Computed values

At the r2SCAN+rVV10 level, TaV₃Se₈ [R-3m] shows a magnetic moment on the tantalum atom of 0.13 μ_B and a magnetic moment on the vanadium atom of 1.44 μ_B.
According to r2SCAN+rVV10, Fr₃Rb(TeO₃)₂ [P-3m1] has a Bader volume averaged over Fr sites of 40.4 Å^3, a Bader volume averaged over Rb sites of 24.1 Å^3, a Bader volume averaged over Te sites of 26.9 Å^3 and a Bader volume averaged over O sites of 18.4 Å^3.
According to r2SCAN+rVV10, VMoSe₄ [P-6m2] has a density-of-states mass of conduction electrons of 4.5 m₀, an effective conduction band density of states (300 K) of 2.4e+20 cm⁻³, a gap to the next-higher conduction band in the same spin channel of 1.00 eV, an exchange splitting between the conduction band minima of the two spin channels of 0.04 eV, a hole mass of 1.3 m₀ and a density-of-states mass m_d* for holes of 1.2 m₀.
According to DFT (r2SCAN), Zr2CoNi [P-1] has a V/N of 16.2 Å^3/atom.
At the DFT (r2SCAN) level, SrCuGa [P2₁3] shows a Drude plasma frequency of 2.48 eV, a root-mean-square Fermi velocity of 4.84 ×10⁵ m/s and a resistivity–mean free path product (ρλ) of 41.4 ×10⁻¹⁶ Ω m².
At the r2SCAN+rVV10 level, BaZr₂Se₄ [Cmcm] shows a Bader volume averaged over Ba sites of 25.4 Å^3, a Bader volume averaged over Zr sites of 14.9 Å^3 and a Bader volume averaged over Se sites of 30.7 Å^3.
At the r2SCAN+rVV10 level, CuInSiTe4 [I-4] shows a B/G ratio of 1.90, a P-wave velocity V_P of 3.26 km/s, a transverse wave speed c_T of 1.81 km/s, an average sound velocity of 2.02 km/s, a T_D of 191 K and a lower limit of lattice thermal conductivity of 0.39 W/m·K.
At the DFT (r2SCAN) level, BaPdAg₂Ga₄ [R-3m] shows a DOS(E_F) of 0.41 per eV per atom.
According to DFT (r2SCAN), SrLaNi₈B₂ [P6/mmm] has a wavelength of the reflectance dip of 740 nm and a reflectance at the dip of 55 %.
According to r2SCAN shifted to the HSE06 gap, YHfF₇ [P2₁] has a RI (long-wavelength limit) of 1.47, a high-frequency dielectric constant ε_∞ of 2.15, a refractive index n (λ = 589 nm) of 1.47, a birefringence Δn at long wavelengths of 0.013, a Δn(589 nm) of 0.014 and a constringence of 92.
At the DFT (r2SCAN) level, Pd₅AgAu₆ [Cmmm] shows an interband contribution to ε_2 at 3 eV of 12 and an interband contribution to ε_2 at 5 eV of 5.0.
At the r2SCAN+rVV10 level, FrCl₄ [P2₁/c] shows a Bader volume averaged over Fr sites of 40.7 Å^3 and a Bader volume averaged over Cl sites of 30.0 Å^3.